Simulation summary

At the DFT (PBEsol) level, a substitutional Zn impurity at the Ni site (site 1 of 3) in Fe4PtNi3 [P4/mmm] (1/12 substitution) shows a density of states within about 0.4 eV of the Fermi level of 0.839 states/eV per atom, a spin polarisation near the Fermi level of -26.49 %, a net spin moment of the cell of 50.46 μB and a largest spin moment on one atom of 2.680 μB. According to DFT (LDA), InGa4N2As3 [R3m] has a computed band gap of 0.0 eV.